Calculated properties

CaZnAl₃ intermetallic in I4mm, #107 was studied in r2SCAN, where its modulus of rigidity equals 53.4 GPa, its modulus of elasticity equals 126 GPa, its Poisson's ratio equals 0.18, its theoretical density equals 3.14 g cm⁻³, its bulk modulus (K) equals 66.4 GPa and its universal anisotropy equals 0.11.
Hf₂Fe₃Si₄ (hafnium iron silicide) in Cmce, #64 was studied in r2SCAN, where its modulus of rigidity equals 95.8 GPa, its modulus of elasticity equals 244 GPa, its Poisson's ratio equals 0.28, its theoretical density equals 8.76 g cm⁻³, its bulk modulus (K) equals 180 GPa and its universal anisotropy equals 0.43.
La₄PtAg₂In intermetallic in R-3m, #166 was studied in r2SCAN, where its modulus of rigidity equals 13.2 GPa, its modulus of elasticity equals 37.0 GPa, its Poisson's ratio equals 0.40, its theoretical density equals 8.16 g cm⁻³, its bulk modulus (K) equals 62.0 GPa and its universal anisotropy equals 2.1.
Within r2SCAN, Zn₈Ga₂Al intermetallic in C2/m, #12 is found to have a modulus of rigidity of 25.6 GPa, a modulus of elasticity of 68.7 GPa, a Poisson's ratio of 0.34, a theoretical density of 6.72 g cm⁻³, a bulk modulus (K) of 65.8 GPa and a universal anisotropy of 3.5.
Within r2SCAN, Sr8Si11 in Imm2 is found to have a modulus of rigidity of 34.5 GPa, a modulus of elasticity of 83.7 GPa, a Poisson's ratio of 0.21, a theoretical density of 3.42 g cm⁻³, a bulk modulus (K) of 48.9 GPa and a universal anisotropy of 0.11.
Within r2SCAN+rVV10, Rb₃BaCe₂S₆ (rubidium barium cerium sulfide) in C2/m, #12 is found to have a modulus of rigidity of 21.7 GPa, a modulus of elasticity of 55.1 GPa, a Poisson's ratio of 0.27, a theoretical density of 3.94 g cm⁻³, a bulk modulus (K) of 39.0 GPa and a universal anisotropy of 0.65.
Within r2SCAN, Ag2CrO5 in C2/c is found to have a modulus of rigidity of 18.6 GPa, a modulus of elasticity of 50.8 GPa, a Poisson's ratio of 0.36, a theoretical density of 5.14 g cm⁻³, a bulk modulus (K) of 54.6 GPa and a universal anisotropy of 3.1.
Within r2SCAN+rVV10, Ge₃AsTe₆ in P2₁/m, #11 is found to have a modulus of rigidity of 14.3 GPa, a modulus of elasticity of 36.7 GPa, a Poisson's ratio of 0.29, a theoretical density of 6.09 g cm⁻³, a bulk modulus (K) of 26.4 GPa and a universal anisotropy of 2.0.
Within r2SCAN, Sr₂Rh₇P₆ (strontium rhodium phosphide) in P-42₁m, #113 is found to have a modulus of rigidity of 61.8 GPa, a modulus of elasticity of 162 GPa, a Poisson's ratio of 0.31, a theoretical density of 7.08 g cm⁻³, a bulk modulus (K) of 141 GPa and a universal anisotropy of 0.10.
rubidium copper trichloride in C2/c, #15 was studied in r2SCAN, where its modulus of rigidity equals 7.5 GPa, its modulus of elasticity equals 19.3 GPa, its Poisson's ratio equals 0.29, its theoretical density equals 3.27 g cm⁻³, its bulk modulus (K) equals 15.4 GPa and its universal anisotropy equals 1.6.
Sr₂Au₂Bi intermetallic in Cmmm, #65 was studied in r2SCAN+rVV10, where its modulus of rigidity equals 23.1 GPa, its modulus of elasticity equals 60.1 GPa, its Poisson's ratio equals 0.30, its theoretical density equals 9.27 g cm⁻³, its bulk modulus (K) equals 48.3 GPa and its universal anisotropy equals 0.30.
Within r2SCAN+rVV10, Y₂I₃ (yttrium iodide) in C2/m, #12 is found to have a modulus of rigidity of 9.8 GPa, a modulus of elasticity of 24.5 GPa, a Poisson's ratio of 0.25, a theoretical density of 4.79 g cm⁻³, a bulk modulus (K) of 15.1 GPa and a universal anisotropy of 1.2.
In the lab, CdV2O4 (Fd-3m) shows a density of 5500 kg/m³. Within r2SCAN+U, CdV2O4 in I41/a is found to have a modulus of rigidity of 49.8 GPa, a modulus of elasticity of 136 GPa, a Poisson's ratio of 0.37, a theoretical density of 5.59 g cm⁻³, a bulk modulus (K) of 173 GPa and a universal anisotropy of 0.84.
Experiment gives NaSn4(PO4)3 (R3c) a density of 4.099 g/cm³ (calculated from X-ray cell, X-ray diffraction). Within r2SCAN, NaSn₄(PO₄)₃ in R3c, #161 is found to have a modulus of rigidity of 13.7 GPa, a modulus of elasticity of 32.7 GPa, a Poisson's ratio of 0.19, a theoretical density of 3.98 g cm⁻³, a bulk modulus (K) of 17.5 GPa and a universal anisotropy of 0.39.
Within r2SCAN, CaIr₂AlSi (calcium iridium aluminum silicide) in P4/nmm, #129 is found to have a modulus of rigidity of 63.3 GPa, a modulus of elasticity of 167 GPa, a Poisson's ratio of 0.32, a theoretical density of 9.26 g cm⁻³, a bulk modulus (K) of 155 GPa and a universal anisotropy of 0.19.
Within r2SCAN+rVV10, SrCuPS₄ in I-4, #82 is found to have a modulus of rigidity of 12.4 GPa, a modulus of elasticity of 33.3 GPa, a Poisson's ratio of 0.34, a theoretical density of 3.07 g cm⁻³, a bulk modulus (K) of 33.1 GPa and a universal anisotropy of 1.3.
Within r2SCAN, Pd₂Bi intermetallic in I4/mmm, #139 is found to have a modulus of rigidity of 22.2 GPa, a modulus of elasticity of 62.9 GPa, a Poisson's ratio of 0.41, a theoretical density of 12.6 g cm⁻³, a bulk modulus (K) of 121 GPa and a universal anisotropy of 2.2.
Li7Nb8O24 in P1 was studied in r2SCAN, where its modulus of rigidity equals 64.8 GPa, its modulus of elasticity equals 162 GPa, its Poisson's ratio equals 0.25, its theoretical density equals 4.59 g cm⁻³, its bulk modulus (K) equals 109 GPa and its universal anisotropy equals 0.08.
Mg₂Ag₆Al intermetallic in P4₂/mnm, #136 was studied in r2SCAN, where its modulus of rigidity equals 30.7 GPa, its modulus of elasticity equals 82.9 GPa, its Poisson's ratio equals 0.35, its theoretical density equals 7.79 g cm⁻³, its bulk modulus (K) equals 91.4 GPa and its universal anisotropy equals 0.84.
Within r2SCAN, Ti₃Ru₄Zn intermetallic in R-3m, #166 is found to have a modulus of rigidity of 96.7 GPa, a modulus of elasticity of 254 GPa, a Poisson's ratio of 0.31, a theoretical density of 9.04 g cm⁻³, a bulk modulus (K) of 223 GPa and a universal anisotropy of 0.03.
Within r2SCAN, KSr2TaO5 in Immm is found to have a modulus of rigidity of 51.2 GPa, a modulus of elasticity of 132 GPa, a Poisson's ratio of 0.29, a theoretical density of 5.54 g cm⁻³, a bulk modulus (K) of 103 GPa and a universal anisotropy of 1.2.
Within r2SCAN, AgZnPO4 in I-4 is found to have a modulus of rigidity of 17.3 GPa, a modulus of elasticity of 48.5 GPa, a Poisson's ratio of 0.40, a theoretical density of 4.49 g cm⁻³, a bulk modulus (K) of 81.4 GPa and a universal anisotropy of 0.48.
C₇H₁₄NNaO₉P₂ in P-1, #2 was studied in r2SCAN+rVV10, where its modulus of rigidity equals 12.2 GPa, its modulus of elasticity equals 31.7 GPa, its Poisson's ratio equals 0.30, its theoretical density equals 1.83 g cm⁻³, its bulk modulus (K) equals 24.9 GPa and its universal anisotropy equals 1.5.
La2Pt6Al in P-3m1 was studied in r2SCAN, where its modulus of rigidity equals 47.1 GPa, its modulus of elasticity equals 128 GPa, its Poisson's ratio equals 0.36, its theoretical density equals 14.3 g cm⁻³, its bulk modulus (K) equals 152 GPa and its universal anisotropy equals 0.89.
neodymium perchlorate in P6₃/m, #176 was studied in r2SCAN, where its modulus of rigidity equals 16.0 GPa, its modulus of elasticity equals 40.9 GPa, its Poisson's ratio equals 0.28, its theoretical density equals 3.33 g cm⁻³, its bulk modulus (K) equals 26.9 GPa and its universal anisotropy equals 1.4.
Ca₄Rh₂Ag intermetallic in I4/mmm, #139 was studied in r2SCAN, where its modulus of rigidity equals 23.3 GPa, its modulus of elasticity equals 60.8 GPa, its Poisson's ratio equals 0.30, its theoretical density equals 4.63 g cm⁻³, its bulk modulus (K) equals 51.3 GPa and its universal anisotropy equals 0.47.
Pd6GaSe2 in I4mm was studied in r2SCAN, where its modulus of rigidity equals 29.8 GPa, its modulus of elasticity equals 82.3 GPa, its Poisson's ratio equals 0.38, its theoretical density equals 9.38 g cm⁻³, its bulk modulus (K) equals 117 GPa and its universal anisotropy equals 0.44.
Within r2SCAN, Hf2TiNi4Ge4 in Immm is found to have a modulus of rigidity of 94.6 GPa, a modulus of elasticity of 240 GPa, a Poisson's ratio of 0.27, a theoretical density of 9.75 g cm⁻³, a bulk modulus (K) of 170 GPa and a universal anisotropy of 0.11.
Ag₂Mg₂SeO₆ in C2/m, #12 was studied in r2SCAN, where its modulus of rigidity equals 36.5 GPa, its modulus of elasticity equals 96.0 GPa, its Poisson's ratio equals 0.32, its theoretical density equals 5.19 g cm⁻³, its bulk modulus (K) equals 75.0 GPa and its universal anisotropy equals 11.
Ni₂GaAl₂ intermetallic in P-3m1, #164 was studied in r2SCAN, where its modulus of rigidity equals 93.6 GPa, its modulus of elasticity equals 232 GPa, its Poisson's ratio equals 0.24, its theoretical density equals 5.91 g cm⁻³, its bulk modulus (K) equals 147 GPa and its universal anisotropy equals 0.12.
Within r2SCAN, Mo₂Ir₅Pt intermetallic in Amm2, #38 is found to have a modulus of rigidity of 172 GPa, a modulus of elasticity of 445 GPa, a Poisson's ratio of 0.29, a theoretical density of 19.3 g cm⁻³, a bulk modulus (K) of 351 GPa and a universal anisotropy of 0.13.
In the lab, K4(CO3)2·3H2O (C2/c) shows a density of 2.13 g/cm³ (monoclinic). Within r2SCAN+rVV10, K₄(CO₃)₂·3H₂O in C2/c, #15 is found to have a modulus of rigidity of 14.2 GPa, a modulus of elasticity of 37.8 GPa, a Poisson's ratio of 0.33, a theoretical density of 2.28 g cm⁻³, a bulk modulus (K) of 37.5 GPa and a universal anisotropy of 0.81.